crystal; symmetry; functional; E_f [eV/atom]
HfZrTiSe6; Cm, monoclinic; r²SCAN+D3(BJ); -1.46
BaPdBi2; Cmcm, orthorhombic; r2SCAN; -0.76